DFT results

Q: What does r²SCAN give for V substituting for Ti (site 1 of 2) in Ti3Sn (I4/mmm) (1 in 27)?
A: The spin polarisation near the Fermi level is 11.14 %, the total magnetization of the cell is 1.678 μB and the largest single-site spin moment (m_max) is 2.211 μB.